crystal	case	method	remark	result
a regular Si-Si bond near the interface of SiO2 on Si(001) (model 3)	1.6 Å into the Si from interface 1, total charge 0, reaction: Si-Si + H2S → Si-SH + H-Si	r2SCAN + transition-state theory with a kT/h prefactor	one path at one site in one model; an end point may not be fully relaxed; more than one step, with one saddle converged; not checked against measurements	log10 kf (kf in s⁻¹, ZPE-corrected) at 125 °C -12.6; log10 kf (kf in s⁻¹, ZPE-corrected) at 400 °C -1.9
slab of Ge(111) whose top-layer atoms are each capped with one H	etch step (*Ge)GeHCl2 + H2O(g) → *GeH + GeHCl2(OH)(g) (H2O breaking the last Ge-Ge back bond), in-plane cell area of 1.25 nm²	RPBE//r2SCAN+rVV10	not checked against measurements	ΔE_ads prior to reaction (< 0 when bound) 0.02 eV; reaction energy from separated reactants to separated products 0.07 eV; reaction energy from separated reactants to adsorbed products 0.33 eV; desorption energy E_des of the volatile product -0.27 eV
the reaction chd* → cyclo[CH2CHCHCHCHCH]* + H* on Ir(111) precovered with 3.1 acac per nm²	1.61 nm² cell, acac: acetylacetonate, chd: 1,3-cyclohexadiene	r2SCAN+rVV10//rev-vdW-DF2	the same calculation in rev-vdW-DF2 missed its lab check on clean surfaces' barriers; the layer has a lower arrangement that the search missed; the layer rearranges into a higher form than its reference, and a lower one may exist; the search may have missed a lower arrangement of the layer; it binds differently on the clean surface; the clean surface's cell may differ in width	change in apparent activation energy relative to the clean surface, both measured from the gas phase 2.60 eV
gas-phase dissociative ionization e⁻ + Cu(acac)(C2Me2) → Cu(C2Me2) + acac⁺ (rearranged) + 2 e⁻	C2Me2: 2-butyne, acac: acetylacetonato	r2SCAN-D4//ωB97X-D3(BJ)	not checked against measurements	minimum energy thermochemically required for the reaction at 0 K 13.20 eV
an In vacancy near the interface of Al2O3 on cation-terminated In0.5Ga0.5As(001)	6.4 Å into the In0.5Ga0.5As from interface 2, the lower cation-terminated (001) face of In0.5Ga0.5As against Al2O3, at a site bonded to 4 As, Fermi level at the VBM of In0.5Ga0.5As, against tetragonal In	HSE06	one site in one model; the defect moves or rebonds away from this site; a hybrid's energy for a metal is a doubtful reference; not checked against measurements	defect formation energy in charge state +3 2.51 eV; defect formation energy in charge state +2 3.15 eV; defect formation energy in charge state +1 2.87 eV; defect formation energy in charge state 0 3.57 eV
formation of RhH(SiCl₃)Cl(CO)₂ from RhCl(CO)₂ and SiHCl₃ by gas-phase oxidative addition	-	collision-limit rate theory on ωB97M-V//ωB97X-D3(BJ)	this method missed its lab check on rates; no saddle was found, and the real rate may be far lower; may be far slower at low pressure	decadic logarithm of an upper limit on the reaction rate constant in cm³ per molecule per second at 100 °C in the high-pressure limit -9.6; decadic logarithm of an upper limit on the reaction rate constant in cm³ per molecule per second at 200 °C in the high-pressure limit -9.6; decadic logarithm of an upper limit on the reaction rate constant in cm³ per molecule per second at 300 °C in the high-pressure limit -9.5; decadic logarithm of an upper limit on the reaction rate constant in cm³ per molecule per second at 400 °C in the high-pressure limit -9.5
non-crystalline Ga-Zn oxide of metal composition Ga:Zn = 1:2	O atom (bonded to 2 Ga and 1 Zn; 2.95 Å from the defect) at an O vacancy holding two H (charge +2; as one H on metal and a hydroxyl; the missing O was bonded to 1 Ga and 3 Zn; nearest metals Ga at 1.7 Å, Zn at 2.1 Å, Zn at 2.3 Å, Zn at 2.9 Å and Ga at 3.4 Å)	HSE06 on r2SCAN geometries	such values missed their lab check; a learned potential made the glass	¹⁷O QCC (C_Q) 4.48 MHz
clean hexagonal La₂O₃(0001) slab	ordered monolayer of the phosphonic acid C10H6F17O3P (R-PO(OH)2 → RPO3H* + H*, R = 1H,1H,2H,2H-perfluorodecyl, H* on a surface anion), coverage 2.99 molecules nm⁻², 2 per surface cell	r2SCAN+rVV10 on rev-vdW-DF2 geometries	not checked against measurements; protons moved, so the layer isn't quite the equation's product; includes a rearrangement of the surface	monolayer formation energy per molecule from the uncoated substrate and the vapor (negative values favorable) -4.78 eV
RhF₆(ads) → RhF₅(ads) + F(ads) on Rh(111) at a Si precoverage of 9.9 nm⁻²	A = 1.01 nm²	RPBE//rev-vdW-DF2	an adsorbed state may be short-lived; it may split as it lands; further bonds break past the saddle	forward barrier Ea,fwd, referenced to the adsorbed reactant 0.02 eV
HCl adsorbed on Al-terminated θ-CuAl2(001) precovered with 19.2 H per nm²	1.46 nm² cell	rev-vdW-DF2	this method missed its lab check on clean surfaces; an adsorbed state may be short-lived	adsorption energy difference from the bare surface (positive if weaker) 0.07 eV
non-crystalline Ga₂O₃	Ga atom (neighbours O at 1.85, 1.87, 1.92, 2.01 and 2.04 Å; nearest metal Ga at 2.78 Å), melt-quench model no. 6, without defects	LAK ΔSCF on r2SCAN geometries	not checked against measurements; a learned potential made the glass	ΔEB(Ga 2p) with respect to the pristine-film Ga average -0.30 eV
free-standing ZrO₂ slab (parent phase: polar orthorhombic Pca21, orientation: (101), cation layers: 8)	unpassivated film, in-plane lattice biaxially strained by +1.5%, c is the polar axis	r2SCAN+rVV10	not checked against measurements; it may have no barrier to the lower form; only metastable	polar displacement at the film centre normalised to bulk, projected on the bulk polarisation direction 72 %; size of the in-plane polar shift between the cation and anion sublattices in the middle of the film 0.212 angstrom; out-of-plane cation displacement relative to the anions at the slab centre (towards the positive face) 0.073 angstrom